First-principles data

compound	case	method	remark	calculated band-gap energy [eV]
a 5-layer stack of WS2 in AbA CaC BcB CbC BaB stacking	sites lettered from the bottom, anions in capitals	HSE06 on r2SCAN+rVV10 geometries	not checked against measurements	1.69